Q: What does DFT-PBEsol give for ordered Zn0.6Hg0.4Se (R3m, #160)?
A: The volume is 24.9 Å³/atom.

Q: What does DFT-PBEsol give for MgLaCo2Sb2 (P-3m1, #164)?
A: The volume is 19.4 Å³/atom.

Task: estimate the PET-OMat-S (machine-learned potential) result for TaMnNiRh (I-4m2) (-0.75% uniaxial strain along [001]).
Answer: volume 13.9 Å³/atom

Q: What does hybrid DFT (HSE06) give for Ba6SnO8 (Fm-3m, #225)?
A: The bulk modulus is 79 GPa.